First-principles data

Li2AcBSeS3 (Cm) by AK13 => electron effective mass m* 0.55 m_0
KNaCdSiS2Se2 (P1) by PET-MAD-S 1.6 (machine-learned potential) (remark: without LO-TO splitting) => highest Γ-point phonon frequency 529 1/cm
Ar (Pm-3n) by rVV10 (remark: doubtful: two programs disagree under rVV10) => lowest zone-centre optic mode frequency (negative when imaginary) 14.01 1/cm
SnCd3S2Se2 (R3m) by HSE06 (remark: doubtful) => computed minimum vertical band gap 1.406 eV